| Crystal | Symmetry | System | Functional | Remark | Result |
|---|---|---|---|---|---|
| NbAg3Se2Te2 | Cmm2 | Cd substituting for Ag (site 2 of 2), 1 in 12 | PBEsol+DMFT | - | maximum long-time d-shell magnetic moment in the paramagnetic phase 0.434 μB; largest instantaneous d-shell moment m_inst 1.742 μB |
| HfBaP2 | R-3m | - | PET-OMat-S (machine-learned potential) | - | E_form -1.12 eV/atom |
| Nb4GaC2P | P-6m2 | neutral C vacancy, 32-atom cell, from the pure elements | PBEsol | - | E_f 2.22 eV |
| ordered K0.5Na0.5HgBr3 | R-3 | - | HSE06 | - | average volume per atom 36.3 Å^3/atom |
| VNiO4 | Imma | W substituting for vanadium, 1 in 6 | PBEsol+DMFT | - | maximum long-time d-shell magnetic moment in the paramagnetic phase 1.466 μB; largest instantaneous d-shell moment m_inst 1.650 μB |
| Ba2BiNbO6 | I4/m | Zr substituting for Nb, 1 in 4 | r²SCAN | - | unit-cell edge length a 6.030 Å; cell parameter along the c axis 8.682 Å; mean dopant-site bond length (CN = 6) 2.091 Å; ΔV/V (per-atom volumes) 0.157 % |
| Ni14FeSi | P4/mmm | neutral Ni vacancy (site 1 of 5), 32-atom cell | r²SCAN | - | average outward relaxation of the first-neighbor shell around the defect -0.022 Å; largest displacement of a host atom 0.026 Å |
| Mo5VTi2 | I4/mmm | Nb substituting for vanadium, 1 in 4 | vdW-DF2 | doubtful: it includes the strain energy of another functional's geometry | energy of substitution -0.08 eV |
| ordered In0.2Al0.8P0.8As0.2 | R3m | - | HSE06 | - | average volume per atom 22.0 Å^3/atom |
| Zn3Ir2Ti3 | P-62m | neutral Zn on the Ti site, 24-atom cell | HSE06 | - | density of states N(E) averaged over approximately EF ± 0.4 eV 0.453 states/eV per atom |
| Co11Ir | P-6m2 | Rh substituting for Co (site 3 of 6), 9.09% Rh | PBEsol | - | density of states N(E) averaged over approximately EF ± 0.4 eV 1.111 states/eV per atom; spin polarization P close to the Fermi level -26.87 %; net μ_spin per cell 16.85 μB; highest spin moment of any atom 1.765 μB |
| HfTiCu | P4/nmm | - | optB88-vdW | - | density of states N(E) averaged over approximately EF ± 0.2 eV 0.623 states/eV per atom |
| Mo5WTa | I4mm | neutral W vacancy, 35-atom cell | r²SCAN | - | density of states N(E) averaged over approximately EF ± 0.4 eV 0.569 states/eV per atom |
| W4C3 | R-3m | (11-20) surface, 4.5 Å film | HSE06 | - | work function φ 4.57 eV |
| Ga3NbTi4 | I4/mcm | (101) slab, 11.2 Å film | r²SCAN | - | avg. NN distance rNN 2.632 Å; slab thickness d between the centres of the outermost atoms 9.959 Å; closest atom–atom distance 2.494 Å |
| Cu4IrHf | F-43m | Au substituting for Ir, 1 in 4 | PBEsol | - | density of states N(E) averaged over approximately EF ± 0.4 eV 0.536 states/eV per atom |
| IrTiGe | P-62c | Hf substituting for Ti, 1 in 12 | r²SCAN | - | density of states N(E) averaged over approximately EF ± 0.4 eV 0.367 states/eV per atom |
| La2Ca3 | R-3m | neutral H in an interstitial position, 35-atom cell | rev-vdW-DF2 | - | density of states N(E) averaged over approximately EF ± 0.4 eV 1.397 states/eV per atom |
| ZnHf4N2S | P-6m2 | neutral N vacancy, 32-atom cell, from the pure elements | r²SCAN | doubtful | E_f 4.12 eV |
| lithium hypomanganate | Pmn21 | - | optB88-vdW | - | calculated HOMO-LUMO energy gap ΔEHL 1.323 eV |
| Zn2ZrY | P4/mmm | (110) slab, 9.6 Å film | LDA | doubtful: it includes the strain energy of another functional's geometry | specific surface energy 1.43 J m⁻² |
| MgZrPd2 | P4/mmm | neutral Pd-on-Mg antisite, 32-atom cell, from the pure elements | PBEsol | - | E_f 0.36 eV |
| LaSc3H4I8 | Imm2 | - | r2SCAN+D3(BJ) | - | calculated E_gap 2.29 eV |
| Zn3Zr2Hf | P4/mmm | neutral Zr vacancy, 24-atom cell, from the pure elements | SevenNet-l3i5 (machine-learned potential) | doubtful: it relaxed to a cell whose proportions differ from the given one's by over 8% | E_f 2.07 eV |
| Al2Ta3Zr3C4 | P3m1 | Sn substituting for Al (next to 6 Al, 3 Ta and 3 Zr), 1 in 6 | PBEsol | - | density of states N(E) averaged over approximately EF ± 0.4 eV 0.309 states/eV per atom |
| Pt3S2Se2Te2 | P3m1 | P substituting for S (site 2 of 2), 1 in 8 | rVV10 | - | density of states N(E) averaged over approximately EF ± 0.4 eV 0.330 states/eV per atom |
| PdRbF6 | - | thin film exposing the (11-20) face, about 8 Å thick (on the ordered crystal's own axes), with Br for the outermost F | r²SCAN | doubtful: the average over energy may be far from the value at the Fermi level itself, and can even change the other way | density of states N(E) averaged over approximately EF ± 0.2 eV 0.683 states/eV per atom |
| ZnKSb | P-6m2 | (11-20) slab, 4.5 Å film | HSEsol | - | E_vac − E_CBM 2.10 eV |
| Al3Rh | P63/mmc | (0001) slab, 15.5 Å film | r²SCAN | - | avg. NN distance rNN 2.504 Å; slab thickness d between the centres of the outermost atoms 14.17 Å; closest atom–atom distance 2.457 Å |
| hafnium(IV) sulfide | R-3m | 2D slab, 1 layer | r2SCAN+D3(BJ) | - | direction-averaged hole mass mh (harmonic mean) 0.267 m_0 |
| AlGa4Co | I4/mcm | neutral Al on the Co site, 24-atom cell, from the pure elements | HSE06 | doubtful: it includes the strain energy of another functional's geometry | E_f 1.70 eV |
| In3Rh3Nb3LiNa2 | Imm2 | - | PBEsol | - | speed of sound (shear waves, polycrystal) 2.701 km s⁻¹; ΘD (elastic) 354.6 K |